crystal; space group; system; measured; functional; remark; result
F-terminated amorphous Al₂O₃ (7.2 F nm⁻²); -; reaction aniline → NHPh* + H* (by N-H scission), 1.11 nm² surface unit cell, gas-phase pressure of 10 Pa; -; transition-state theory on rev-vdW-DF2//r2SCAN+rVV10; "this method missed its lab check on sticking probabilities; includes a rearrangement of the surface; one patch of a glass that a learned potential made; the product can fall back, so it assumes a further step that takes 1 s; the slab has a lower form; with estimated vibrations"; "log10(r_net / s⁻¹) per site at 150 °C, competing reactions neglected -17.6; log10(r_net / s⁻¹) per site at 250 °C, competing reactions neglected -14.3; log10(r_net / s⁻¹) per site at 350 °C, competing reactions neglected -12.3; log10(r_net / s⁻¹) per site at 450 °C, competing reactions neglected -12.2"
amorphous In-Ga-Zn oxide (In:Ga:Zn = 10:1:1); -; "O atom (of a hydroxyl; neighbours In at 2.24 Å (which has 5 O), In at 2.29 Å (6 O), In at 2.34 Å (6 O); H at 0.974 Å; 0.97 Å from the defect) at interstitial H (charge +1; as a hydroxyl; nearest metals In at 2.6 Å, In at 2.7 Å, In at 2.8 Å, Ga at 3.0 Å and In at 3.2 Å)"; -; HSE06 on r2SCAN geometries; "such values missed their lab check; a learned potential made the glass"; "C_Q (e²qQ/h) of ¹⁷O -5.90 MHz; quadrupolar asymmetry 0.51"
amorphous InGaZnO₄ surface at a coverage of 6.9 OH per nm²; -; "surface Zn atom (bonded to 3 O, and to O of the adsorbate; 1.0 Å below the adsorbate-free surface's top heavy atom) beside reacted CO2 (turned into CHO3 (with OH from the slab, on In and Zn)), 0.86 nm⁻² coverage"; -; r2SCAN ΔSCF on r2SCAN+rVV10 geometries; "its lab check passed, but had no case like this; one small patch, and a learned potential made the glass; the surface is metastable, as it has a lower form; its calibration, in a metal, may not carry over; other products may be lower"; Zn 2p3/2 binding energy (referenced to the vacuum level of the adsorbate-free surface, calibrated to one measured line) 1026.76 eV
reaction Ti(CH3)2Cp2* → Ti(CH3)Cp2* + CH3* on Si-terminated C54-TiSi2(111); -; -; -; rev-vdW-DF2; "this method missed its lab check; the barrier may be too low, as DFT didn't follow the whole path"; "transition-state energy relative to the adsorbed reactant 0.13 eV; apparent activation energy relative to the gas-phase reactant -0.54 eV"
4-layer stack of InSe in AbbA CaaC AccA CaaC stacking; -; stacking listed bottom to top, anions in uppercase; -; r2SCAN+rVV10; not checked against measurements; "fraction of the CBM state localized on layer 1 from the bottom 21 %; fraction of the CBM state localized on layer 2 from the bottom 30 %; fraction of the CBM state localized on layer 3 from the bottom 30 %; fraction of the CBM state localized on layer 4 from the bottom 19 %"
gaseous ZnCl2(PH3); -; name: dichloro(phosphine)zinc; -; binary-encounter-Bethe (BEB) theory on Hartree-Fock orbitals with an ωB97M-V threshold; not checked against measurements; "peak total electron-impact ionisation cross-section 13.4 Å²; incident electron energy at maximum ionization cross section 70 eV"
I⁻ production by DEA to gas-phase GeHI₂ with GeHI as the neutral fragment; -; -; -; B2GP-PLYP-D3(BJ)//ωB97X-D3(BJ); not checked against measurements; minimum energy thermochemically required for the reaction at 0 K -1.43 eV
the gas-phase reaction Ir(allyl)(cod) + NH3 → Ir(NH2)(cod) + propene; -; cod: 1,5-cyclooctadiene; -; ωB97M(2)//PBE0-D3(BJ); "not checked against measurements; the saddle lies below the separated products; the barrier from the reactants' complex may be much higher"; Δ‡H (one step, 298 K, from separated reactants) 61.7 kJ/mol
single Ir-for-Si substitution 4.9 Å under the mixed Ni–Si termination of NiSi(111); -; lattice constants ordered b < a < c; -; rev-vdW-DF2; this method missed its lab check on pure metals; E_sub (Ir replacing Si, solid Ir and Si as references) 2.10 eV
diamond cubic elemental silicon; -; complex of a substitutional Ge impurity and the Na interstitial, charge +1, atom: Ge with 4 Si at 2.35 to 2.48 Å and 1 Na at 2.51 Å, part of the defect; -; PBEsol ΔSCF on r2SCAN geometries; "such values missed their lab check; one k-point can split like atoms by about 0.3 eV"; Ge 2p XPS chemical shift vs. Ge on the Si site (q = 0) 0.47 eV
the aqueous cleavage of the Si-N bond of Si(NH2)3-N(CH3)SiH3 (a cluster model of SiCN) by OH⁻; -; 3 further explicit waters, etchant at 1 mol/L, associative path; -; ωB97M-V/SMD//B3LYP-D4; "this method missed its lab check; the change with temperature is unreliable; ωB97M-V's Si-N barriers are far below those from measured etch rates"; "Gibbs free energy of activation ΔG‡ at 80 °C for the greatest climb from the reactants or any previously reached minimum 75.7 kJ/mol; log10(k_Eyring/s⁻¹) per bond at 80 °C with 1 mol/L etchant 1.7"
the reaction Ti(CH3CH(CH2)CH3)Cl3* → TiCl3* + CH3CH(CH2)CH3* on Al-terminated γ-TiAl(110); -; -; -; harmonic transition-state theory on RPBE//rev-vdW-DF2; -; "lg(k_fwd/s⁻¹) at 200 °C 8.1; lg(k_fwd/s⁻¹) at 300 °C 9.1; lg(k_fwd/s⁻¹) at 400 °C 9.8"
Cu (copper); Fm3̄m; Fe impurity; -; r2SCAN; this method missed its lab check on differences between solutes; equilibrium activation energy for diffusion by the vacancy mechanism, relative to its most stable site 1.93 eV
interstitial H near the Si₃N₄/Si(001) interface; -; 0.5 Å into the Si from interface 1, bonded to 1 N at charge +1, bonded to 2 Si at charge -1, Fermi level at the VBM of Si, against H2 molecules; -; HSE06; "one site in one model; not checked against measurements"; "formation energy (q = +1) -0.59 eV; formation energy (q = -1) 1.83 eV"
YF3(010); -; reaction Y* + TMEDA(g) → Y(TMEDA)* (TMEDA = tetramethylethylenediamine) at a top Y atom (originally bonded to 8 F), 1.66 nm² cell; -; HSE06-D3(BJ)//r2SCAN+rVV10; not checked against measurements; reaction energy of the ligand's uptake -1.29 eV
monoclinic hafnium(IV) oxide; P2₁/c; Tc on the Hf site, lowest-energy structure taken separately for each charge; -; r2SCAN; "the supercell may bias an open shell's anisotropy; not checked against measurements"; "dE_f/dε for biaxial strain in the (001) plane, tension positive, q = 0 73 meV/%; ∂E_form/∂ε for [100] uniaxial loading with free lateral relaxation, tensile strain positive, charge 0 -3 meV/%"
dissociation of adsorbed CH₃NCH₂ into adsorbed CH₂NCH₂ and H on Mo/Si-terminated tetragonal MoSi₂(110); -; -; -; harmonic transition-state theory on r2SCAN+rVV10//rev-vdW-DF2; the same calculation in rev-vdW-DF2 missed its lab check on barriers; "lg(k_fwd/s⁻¹) at 200 °C 3.9; lg(k_fwd/s⁻¹) at 300 °C 5.5; lg(k_fwd/s⁻¹) at 400 °C 6.6; base-10 logarithm of the per-site reverse rate constant in s⁻¹ at 300 °C and unit coverages 8.9; log10 of the reactive sticking probability at 300 °C 0.0"
freestanding ZrO₂ membrane with (011) faces and 3 cation layers, derived from the polar oIII polymorph (Pca2_1); -; bare slab, polar direction along c, face labels follow the polarization of the bulk-truncated structure; -; r2SCAN+rVV10; "not checked against measurements; the film left that phase as it relaxed, and what it became depends on the search"; "⟨d_bond⟩ in cation layer 1 from the P+ face 2.061 angstrom; ⟨d_bond⟩ in cation layer 2 from the P+ face 2.114 angstrom; ⟨d_bond⟩ in cation layer 3 from the P+ face 2.064 angstrom"
the reaction N2H4* + Cl* → NH2NH* + HCl* on Mo(111); -; -; -; harmonic transition-state theory on RPBE//rev-vdW-DF2; "freeing the products takes more than this barrier; a reactant or product has no intact minimum"; "200 °C forward rate constant per site at unit coverages, log10(k/s⁻¹) 0.6; 300 °C forward rate constant per site at unit coverages, log10(k/s⁻¹) 2.9; 400 °C forward rate constant per site at unit coverages, log10(k/s⁻¹) 4.5"
H interstitial in amorphous In-Ga-O (In:Ga = 1:1); -; mean across samples; -; HSE06; "a learned potential made the glass; not checked against measurements; the RPA puts such levels lower in energy"; position of the (+1/-1) defect level below the bottom of the conduction band (energetically most favourable site for each charge, hydride centres only at -1) -1.03 eV
vacancy-compensated Er-doped Pca2₁ ZrO₂, Er on 6.25% of cation sites and vacancies on 1.56% of O sites; -; cell and ions relaxed to zero stress, single Zr₃₀Er₂O₆₃ SQS cell; -; HSE06 on r2SCAN+rVV10 geometries; "not checked against measurements; 4f levels left out"; calculated band-gap energy (counting any defect levels) 4.83 eV
cyclo[C(CH₂CH₃)CH₂CH₂CH₂CH₂CH]* + * → cyclo[C(CH₂CH₃)CH₂CH₂CH₂CHCH]* + H* over Ru(0001); -; -; -; harmonic transition-state theory on RPBE//rev-vdW-DF2; -; "base-10 logarithm of the per-site reverse rate constant in s⁻¹ at 300 °C and unit coverages 8.2; log10 of the reactive sticking probability at 300 °C -9.7"
gas-phase ion-pair formation e⁻ + RhCp(C2H4)(CO) → RhCp(CO)⁻ + C2H4⁺ + e⁻; -; -; -; r2SCAN-D4//ωB97X-D3(BJ); not checked against measurements; minimum energy thermochemically required for the reaction at 0 K 10.70 eV
peroxide defect formed by hole self-trapping (charge state +2) in amorphous In-Ga-Zn-O (In:Ga:Zn = 3:1:2); -; on atoms within a few Å of an O site at the top of the valence band, originally bonded to Zn at 1.97 Å, Zn at 1.99 Å, In at 2.09 Å, Zn at 2.17 Å, Fermi level at the conduction band minimum, against the perfect film; -; HSE06; "a learned potential made the glass; not checked against measurements, and a related check on crystals missed; one site in one model"; defect formation energy, q = +2 3.02 eV
gaseous LuI; -; name: lutetium monoiodide; -; ωB97M-V//ωB97X-D3(BJ); not checked against measurements; "vertical IP 7.10 eV; adiabatic ionisation energy 7.12 eV"
wurtzite Al0.75Sc0.25N with Si on 6.25% of the cation sites and compensating vacancies on 2.08% of the cation sites; -; (0001) film at -3% biaxial strain, one quasi-random Al32Sc12Si3N48 cell; -; r2SCAN+rVV10; this method missed its lab check; square of the thickness-mode electromechanical coupling factor k_t 6.1 %
[MoF₃(OH)₃]²⁻(aq); -; six-coordinate octahedral, total spin 1; -; ωB97M-V/SMD//B3LYP-D4 with no outer waters; a species may have a lower form; "IAO-derived charge on the molybdenum atom 1.78 e; mean IAO ligand charge ⟨q(F)⟩ -0.70 e; average IAO charge per hydroxide ligand -0.56 e; intrinsic atomic orbital (IAO) charge of the most positive hydrogen 0.382 e; Mo spin population 1.82"
Ca single atom on pristine 1T-phase PtS₂ monolayer, free-standing; -; -; -; r2SCAN+rVV10; not checked against measurements; "penetration barrier through the sheet from the landing site 3.22 eV; energy barrier for passing through the monolayer from its lowest-energy site 3.39 eV"
B at the Σ9 (221)[1-10] symmetric tilt grain boundary in fcc Rh; -; one solute atom per 0.87 nm²; -; PBEsol; only its sign in r2SCAN was checked against measurements; Rice-Wang strengthening energy per solute atom (positive = strengthening, negative = embrittling), solute left at its as-cleaved site 0.58 eV
clean monoclinic WO₃(001); -; ordered monolayer of the phosphonic acid C10H6F17O3P (R-PO(OH)2 → RPO3H* + H*, R = 1H,1H,2H,2H-perfluorodecyl, H* on a surface anion), coverage 3.69 molecules nm⁻², 2 per surface cell; -; rev-vdW-DF2; "not checked against measurements; protons moved, so the layer isn't quite the equation's product"; "average reaction energy per adsorbate (uncoated surface and gas as reference, negative = favourable) -2.65 eV; ΔE_rxn per unit area (vs uncoated surface + gas, negative if exothermic) -9.8 eV/nm²"
Ta₂Si (ditantalum silicide); I4/mcm; -; a = 6.157, c = 5.04 Å (CuAl2 type); RPBE; -; "cell length a 6.2225 angstrom; unit-cell edge length c 5.1107 angstrom"
bare W(110) slab; -; "(cyclopentadienyl)tris(dimethylamido)hafnium adsorbed on a full inhibitor layer of 1-hexyne (bound by BuCCH → C6H9* + ½ H2; 5.4 per nm²), 1.48 nm² surface unit cell, gas-phase pressure of 10 Pa"; -; transition-state theory on r2SCAN+rVV10; "not checked against measurements; with estimated vibrations"; log10 of the equilibrium site occupancy (fraction of sites) by the intact molecule at 250 °C, neglecting reactions -9.9